Calculated properties

GGA-PBEsol run on Cu self-diffusion along the coincidence interface of Cu(111) with O-terminated α-Al2O3(0001), 13:4 heterointerface supercell, azimuthal angle 13.9°, misfit strain of -4.2% and -4.2% accommodated in Al2O3 (remark: the same calculation in r2SCAN missed its lab check; an idealized interface; may depend on the cell's width; not relaxed in its magnetic state) finished: Cu vacancy formation energy = 0.55 eV, self-interstitial formation energy E_f^SIA of Cu = 1.73 eV